First-principles data

crystal  space group  case  theory  remark  (+3/+2) level relative to the valence band maximum [eV]  pressure coefficient of the energy separation from the VBM up to the (+3/+2) level [meV/GPa]  rate of change with pressure of E$_{C}$ − E$_{T}$ for the (+3/+2) level [meV/GPa]
4H-SiC  P6$_{3}$mc  interstitial Ta, most favourable atomic arrangement for each defect charge  HSE06  not checked against measurements  1.08  -1  3